chlorinated m-HfO2(-111) (2.3 terminal Cl/nm², 6.9 bridging Cl/nm²), reaction Cl* + SiMe3(NMe2) → NMe2* + SiMe3Cl (SiMe3(NMe2) = (dimethylamino)trimethylsilane), surface cell area 1.31 nm² | rev-vdW-DF2//r2SCAN+rVV10 (remark: not checked against measurements; includes the strain of a crowded layer) | reaction energy to the adsorbed products, relative to the separated reactants: 0.17 eV | energy of the separated products relative to the separated reactants: 0.52 eV | desorption energy of the gaseous by-product: 0.35 eV
amorphous Ta2O5 with 4.7 OH per 100 Å² of surface, reaction O-H* + Ru(dmbd)(CO)3 → O-Ru(CO)3(dmbd·H)* (Ru(dmbd)(CO)3 = tricarbonyl(2,3-dimethylbutadiene)ruthenium), surface cell area 1.27 nm² | r2SCAN+rVV10 (remark: not checked against measurements; one patch of a glass that a learned potential made; the slab has a lower form) | ΔE, separated reactants → adsorbed products, annealed surface: -1.24 eV